crystal  symmetry  case  method  remark  defect formation energy [eV]
indium gallium antimonide (In4Ga3Sb7)  No. 44  V_Ga^{0} (site 2 of 3), 28-atom cell, μi = μi(pure element)  optPBE-vdW  doubtful: it includes the strain energy of another functional's geometry  1.7
In4Ga2As3Sb3  P1  neutral In vacancy (site 3 of 4), 36-atom cell, from the pure elements  DFT (LDA)  doubtful: it includes the strain energy of another functional's geometry  3.1
SnSiGe2  No. 26  Ge_Si^{0} (site 2 of 2), 32-atom cell, μi = μi(pure element)  GAM  doubtful: it includes the strain energy of another functional's geometry  -0.1
CaLa2RuO6  P21/c  neutral La interstitial, 40-atom cell, from the pure elements  DFT-PBEsol  -  2.2